LaY3S4 (Cmmm) by DFT-HSE06 -> theoretical bandgap 0.00 eV